single-layer InSe/Sc(0001) was studied in r²SCAN+rVV10 with HSE06 band edges (remark: the sheet didn't stay whole; this method failed a lab check: a barrier's change between two contacts, against spectra), where its barrier height Φ_Bn equals 0.941 eV and its barrier height Φ_Bp equals 1.471 eV. tetragonal AgGaTe2(101) covered by hexagonal La(0001) was studied in r²SCAN+rVV10 with HSE06 band edges (remark: this method failed a lab check: a barrier's change between two metals on one substrate), where its barrier height Φ_Bn equals 0.15 eV and its barrier height Φ_Bp equals 0.91 eV.